First-principles data

Formula, Symmetry, System, Method, Remark, Result, expt.
copper cobalt chromium sulfide (CuCoCr₄S₈), "F4̄3m, cubic", -, r2SCAN, -, unit-cell parameter a 9.898 angstrom, -
hafnium germanide (Hf₃Ge₂), "P4/mbm, tetragonal", "Ca on the Hf site (Ca_Hf) (4-fold site), on 1 of 18 sublattice sites", BLYP, doubtful: it includes the strain energy of another functional's geometry, substitutional energy 0.96 eV, -
tin platinum sulfide (Sn₄PtS₁₀), "P3̄m1, trigonal", "neutral Pt-on-Sn antisite defect (Pt_Sn) (site 2 of 2), 45-atom supercell, referenced to the pure elements", r2SCAN+D3(BJ), -, formation energy E_f -0.04 eV, -
Ru3Pt2Ni, P3m1, "(11-20) surface, 4.1 Å film", PBEsol, -, DOS near E_F (about ±0.2 eV) 1.654 states/eV per atom; spin polarisation near the Fermi level -9.44 %; max. atomic spin moment m_s 0.516 Bohr magnetons, -
strontium gallium nitride (Sr₃Ga₃N₅), "P1̄, triclinic", "neutral Sr vacancy (V_Sr) (site 3 of 3), 44-site supercell", HSE06, -, calculated widest gap in the density of states around E_F 1.133 eV; calculated E_LUMO − E_HOMO 1.133 eV; total spin moment per cell 2 Bohr magnetons; max. atomic spin moment m_s 0.675 Bohr magnetons, -
(0 0 1)-oriented intermetallic Au₂Ag₃ surface, "C2/m, monoclinic", thickness t = 9.1 Å, r2SCAN, -, DOS near E_F (about ±0.2 eV) 0.310 states/eV per atom, -
CV2, Pbcn, -, LDA, doubtful: it includes the strain energy of another functional's geometry, formation energy -0.52 eV per atom, CV2 (phase not stated): formation enthalpy -147.5 kJ/mol (298 K)
intermetallic Rh₃Ni, "Pmmm, orthorhombic", "neutral Rh-on-Ni antisite defect (Rh_Ni), Rh-rich limit, 32-atom supercell", MACE-MPA-0 (machine-learned potential), "doubtful: the cells may differ in a second way, such as a distortion that only some of them made, so their differences needn't come from the stated change", formation energy E_f 0.07 eV, -